Computed values

LaIr2Ga2 [P4/nmm] by DFT (PBEsol) => formation energy -0.7 eV per atom
AsRhF6 [R-3] by DFT (PBEsol) => formation energy -1.8 eV per atom
GdCoPbSi2 [Aem2] by DFT (r2SCAN) (remark: doubtful: it includes the strain energy of another functional's geometry) => formation energy -0.3 eV per atom
InGaAl4N2P4 [Cm] by DFT (LDA) (remark: doubtful: it includes the strain energy of another functional's geometry) => formation energy -0.6 eV per atom